Simulation summary

With DFT-LDA, we obtain for In3P2As (P3m1, No. 156) (-1.5% biaxial strain in the (0001) plane) an E_strained − E_unstrained of 5.130 meV atom⁻¹ and a direction-averaged in-plane stress σ_ip (positive for tension) of -2.176 GPa.